According to r2SCAN+rVV10, 1L SnGeSSe (SnS-type, top Ge/Se, bottom Sn/S) (uniform ferroelectric switching at fixed lattice constants, s = path length over every atom) (remark: not checked against measurements) has a polar metal displacement u$_{armchair}$ at s = 0.17 Å of 0.42 angstrom, a polar metal displacement u$_{armchair}$ at s = 0.41 Å of 0.26 angstrom, a polar metal displacement u$_{armchair}$ at s = 0.63 Å of 0.11 angstrom, a polar metal displacement u$_{armchair}$ at s = 0.81 Å of 0.05 angstrom, a polar metal displacement u$_{armchair}$ at s = 1.01 Å of -0.04 angstrom and a polar metal displacement u$_{armchair}$ at s = 1.21 Å of -0.16 angstrom.